crystal; system; theory; remark; quadrupole interaction constant C_Q of the ⁷¹Ga nucleus [MHz]; quadrupolar asymmetry
a-InGaZnO4 at a low density of 5.53 g/cm³; "Ga atom (neighbours O at 1.82, 1.83 and 1.87 Å; H at 1.64 Å; nearest metal Ga at 3.11 Å; 1.64 Å from the defect) at an O vacancy holding two H (charge 0; as two H on metals; the missing O was bonded to 3 In and 1 Ga; nearest metals Ga at 1.9 Å, In at 2.3 Å, In at 2.4 Å, In at 2.8 Å and In at 3.6 Å)"; LAK on r2SCAN geometries; "such values missed their lab check; a learned potential made the glass; includes a lasting rearrangement of the glass"; -13.3; 0.16